{"compound": "In₂AsAlSb₄", "space_group": "Pm", "method": "TM", "ΔHf [eV atom⁻¹]": 0.11}
{"compound": "Sc₂NS", "space_group": "R-3m", "method": "r²SCAN-L", "ΔHf [eV atom⁻¹]": -2.05}
{"compound": "ZnCd₃S₂Te₂", "space_group": "P3m1", "method": "LAK", "remark": "doubtful: it includes the strain energy of another functional's geometry", "ΔHf [eV atom⁻¹]": -0.74}
{"compound": "SnNbY", "space_group": "P4/nmm", "method": "HSE06 hybrid DFT", "remark": "doubtful: it includes the strain energy of another functional's geometry", "ΔHf [eV atom⁻¹]": -0.56}
{"compound": "VGeSi", "space_group": "I4mm", "method": "DFT (PBEsol)", "ΔHf [eV atom⁻¹]": -0.35}
{"compound": "PtIrMo", "space_group": "I4mm", "method": "vdW-DF-cx", "remark": "doubtful: it includes the strain energy of another functional's geometry", "ΔHf [eV atom⁻¹]": -0.28}
{"compound": "ZnHg₂PbTe₄", "space_group": "Pmm2", "method": "HSE06 hybrid DFT", "ΔHf [eV atom⁻¹]": -0.33}
{"compound": "Al₃Ni₅", "space_group": "Im-3m", "method": "r2SCAN meta-GGA", "ΔHf [eV atom⁻¹]": -0.52}
{"compound": "YCdRbBr₆", "space_group": "P312", "method": "HSE06 hybrid DFT", "ΔHf [eV atom⁻¹]": -1.78}
{"compound": "FeZnSn2O6", "space_group": "R3", "method": "DFT-LDA", "remark": "doubtful: it includes the strain energy of another functional's geometry", "ΔHf [eV atom⁻¹]": -1.60}
{"compound": "AlGa₅P₄Sb₂", "space_group": "Pmm2", "method": "r2SCAN meta-GGA", "ΔHf [eV atom⁻¹]": -0.40}
{"compound": "Mg₂CaEuSr₂", "space_group": "I4/mmm", "method": "HSE06 hybrid DFT", "remark": "not the ground state", "ΔHf [eV atom⁻¹]": -0.03}